When orthorhombic AgF₃Ni (Pnma) is calculated with DFT (PBE), the E_form is -1.40 eV per atom.